formula, system, theory, remark, "core-level Ge 3d5/2 binding energy (from the vacuum level of the adsorbate-free surface, calibrated to one measured line) [eV]", core-level Ge 3d5/2 binding-energy shift (relative to the substrate's own line) [eV]
bare Ge(100) slab with p(2×2) dimer buckling, "surface Ge atom (bonded to 3 Ge, and to N of the adsorbate; 0.5 Å below the adsorbate-free surface's top heavy atom) beside the adsorbed product of the step ZrCp(NMe2)3 → Zr(C5H5)(NMe2)2* + NMe2*, 0.78 nm⁻² coverage", HSE06 ΔSCF on r2SCAN+rVV10 geometries, "its lab check passed, but had no case like this; a 3p hole stands in for the 3d one; the product may have lower forms", 34.20, 0.37